Calculated properties

Calculations on Ga5NP4(100) surface (Imm2) (5.6 Å thick film) with DFT-r2SCAN yield a mean distance to the nearest neighbour of 2.169 Å, a distance between the film's outermost nuclei of 4.365 Å and a shortest distance between two atoms of 1.870 Å. Calculations on Y3Co2Sn3(010) surface (C2/m) (6.5 Å thick film) with DFT-r2SCAN yield a mean distance to the nearest neighbour of 2.661 Å, a distance between the film's outermost nuclei of 4.476 Å and a shortest distance between two atoms of 2.421 Å. With r²SCAN+rVV10, we obtain for a Co substitutional on Mn in Nb6MnAl (Pm-3) (site fraction 1/4) a density of states within about 0.4 eV of the Fermi level of 0.723 states/eV per atom. With r²SCAN+D3(BJ), we obtain for a neutral Se-site vacancy in WSSe (Pmma) (24-atom cell, μi = μi(pure element)) a formation energy of 3.3 eV. With DFT-r2SCAN, we obtain for a neutral Ti self-interstitial in Ti3FeS6 (P-31c) (40 atoms per supercell) (remark: doubtful) a density of states within about 0.4 eV of the Fermi level of 0.525 states/eV per atom, a spin polarisation near the Fermi level of -52.55 %, a net spin moment of the cell of 11.12 μB and a largest spin moment on one atom of 3.440 μB. With TM, we obtain for a neutral He interstitial in Ti3NbPt12 (P4/mmm) (32-atom cell) a density of states within about 0.4 eV of the Fermi level of 0.857 states/eV per atom. With DFT-r2SCAN, we obtain for a neutral Bi self-interstitial in Hf5Bi4 (I4/m) (27-site supercell, μ_Bi at the Bi-rich limit) a formation energy of 2.5 eV. With r²SCAN+D4, we obtain for KCa2BiO5 (Immm) a mean electron effective mass of 0.60 m_e.